FePdN2 [I-42d]
functional: PET-OMat-S (machine-learned potential)
volume: 11 Å³ per atom

SnSSe [P63mc], +1% biaxial strain in the (0001) plane
functional: r²SCAN+D3(BJ)
volume: 25 Å³ per atom

MgTi2Pt9 [P4/mmm]
functional: EAM (force field)
volume: 16 Å³ per atom

InSeBr (indium selenide bromide) [P63mc]
functional: r²SCAN+D3(BJ)
volume: 28 Å³ per atom

TiVPtS6 [Cm], -1% biaxial strain in the (010) plane
functional: r²SCAN+D3(BJ)
volume: 18 Å³ per atom

Fe8GaN4 [I4/m]
functional: MACE-MPA-0 (machine-learned potential)
volume: 10 Å³ per atom

HfSnSe2Te2 [P3m1]
functional: rev-vdW-DF2
volume: 28 Å³ per atom

In3AuAl3Ge2 [P-62m], +1.2% biaxial strain in the (10-10) plane
functional: r2SCAN meta-GGA
volume: 20 Å³ per atom

CsSrBi [P4/nmm], at 3 GPa
functional: SevenNet-l3i5 (machine-learned potential)
volume: 43 Å³ per atom

Na3NbO8 [I-42m]
functional: r2SCAN meta-GGA
volume: 12 Å³ per atom

BaNb5O8 [P4/m], -0.75% biaxial strain in the (001) plane
functional: HSE06 hybrid DFT
volume: 13 Å³ per atom

BaNbP2 [R-3m]
functional: r²SCAN+SOC
volume: 23 Å³ per atom

Rb2GeClBr5 [I4mm], +1.6% biaxial strain in the (001) plane
functional: HSE06 hybrid DFT
volume: 34 Å³ per atom

BaAl2ZrO6 [R32], at 12 GPa
functional: rigid-ion Morse (force field)
volume: 10 Å³ per atom

C2H7ClN4O5 [P21/c], at 6 GPa
functional: DFT-LDA
volume: 7 Å³ per atom

Cu2Al3 [P-3m1], -0.8% biaxial strain in the (10-10) plane
functional: DFT (PBEsol)
volume: 14 Å³ per atom